Ta2B2O7(C2O4) in Cm was studied in r2SCAN+rVV10, where its theoretical density equals 3.31 g/cm3, its E_hull (compound itself excluded from the hull) equals 173 meV per atom and its atomisation energy per atom equals 6.78 eV/atom.

perovskite-type CeRh3B was studied in DFT (r2SCAN), where its theoretical density equals 10.24 g/cm3, its E_hull (compound itself excluded from the hull) equals -1 meV per atom, its atomisation energy per atom equals 6.09 eV/atom and its density of states at the Fermi energy equals 0.81 per eV per atom.

NbCu2Ga5 in I4/mmm was studied in DFT (r2SCAN), where its theoretical density equals 8.08 g/cm3, its E_hull (compound itself excluded from the hull) equals 122 meV per atom, its atomisation energy per atom equals 3.66 eV/atom and its density of states at the Fermi energy equals 0.34 per eV per atom.

BaRh4Sb12 in Im-3 was studied in DFT (r2SCAN), where its theoretical density equals 7.99 g/cm3, its E_hull (compound itself excluded from the hull) equals 24 meV per atom, its atomisation energy per atom equals 3.72 eV/atom and its density of states at the Fermi energy equals 0.47 per eV per atom.

Within DFT (PBEsol), Cu3GaSe4 in P-4m2 is found to have a theoretical density of 5.81 g/cm3 and a density of states at the Fermi energy of 0.49 per eV per atom.

Within r2SCAN+rVV10, MgAl2Se4 in R-3m is found to have a theoretical density of 3.91 g/cm3, an E_hull (compound itself excluded from the hull) of 21 meV per atom and an atomisation energy per atom of 4.00 eV/atom.

Within rev-vdW-DF2, Ca(OCN)2 in Immm is found to have a theoretical density of 2.22 g/cm3.

Within DFT (r2SCAN), Pb2SbTe in R-3m is found to have a theoretical density of 8.33 g/cm3, an E_hull (compound itself excluded from the hull) of 104 meV per atom, an atomisation energy per atom of 2.79 eV/atom and a density of states at the Fermi energy of 0.82 per eV per atom.

CaTeBrF in P2221 was studied in r2SCAN+rVV10, where its theoretical density equals 3.97 g/cm3, its E_hull (compound itself excluded from the hull) equals 78 meV per atom and its atomisation energy per atom equals 4.20 eV/atom.

Within DFT (r2SCAN), BaTa2O6 in Pbam is found to have a theoretical density of 7.93 g/cm3, an E_hull (compound itself excluded from the hull) of -47 meV per atom and an atomisation energy per atom of 7.17 eV/atom. When BaTa2O6 (hexagonal, P6/mmm) is measured, the density is 7.65 g/cm³ (experimental density).

CsP2 in P21/m was studied in DFT (PBEsol), where its theoretical density equals 3.03 g/cm3 and its density of states at the Fermi energy equals 0.22 per eV per atom.

YSbTe2 in P4/mmm was studied in r2SCAN+D4, where its theoretical density equals 6.28 g/cm3 and its density of states at the Fermi energy equals 0.527 per eV per atom.

CrB-type ScSi in Cmcm was studied in DFT (r2SCAN), where its theoretical density equals 3.36 g/cm3, its E_hull (compound itself excluded from the hull) equals -78 meV per atom, its atomisation energy per atom equals 5.21 eV/atom and its density of states at the Fermi energy equals 0.49 per eV per atom. Measurements on it find a density of 3.363 g/cm³ (X-ray).

Within DFT (r2SCAN), KNa3Mg4(BO3)4 in R3 is found to have a theoretical density of 2.57 g/cm3, an E_hull (compound itself excluded from the hull) of 20 meV per atom and an atomisation energy per atom of 5.51 eV/atom.

LiPd2Ag2 in R-3m was studied in DFT (r2SCAN), where its theoretical density equals 9.39 g/cm3, its E_hull (compound itself excluded from the hull) equals 44 meV per atom, its atomisation energy per atom equals 3.28 eV/atom and its density of states at the Fermi energy equals 0.36 per eV per atom.

Within optB86b-vdW, TaNbS in P4/nmm is found to have a theoretical density of 10.08 g/cm3, an E_hull (compound itself excluded from the hull) of 6 meV per atom and a density of states at the Fermi energy of 0.60 per eV per atom.